First-principles data

## (101) surface of α-cristobalite SiO<sub>2</sub> with a single-silanol density of 4.9 nm⁻², O atom (in AlCl3HHfO2; bonded to H and Al; accepting an H bond from O) of the adsorbed product of the step Al-O-H* + HfCl4 → Al-O-HfCl3* + HCl (earlier: AlMe3 monomer binds at O-H and loses Me as CH4, then H2O replaces the grafted group's Me with OH, releasing CH4 (twice)), coverage 0.61 per nm²
r2SCAN+rVV10 results
remark: the product may have lower forms
oxygen–hydrogen bond length: 0.96 Å
oxygen–aluminum bond length: 1.72 Å
H···acceptor distance of the hydrogen bond accepted from O: 1.74 Å
height relative to the topmost heavy atom of the surface before adsorption: 1.5 Å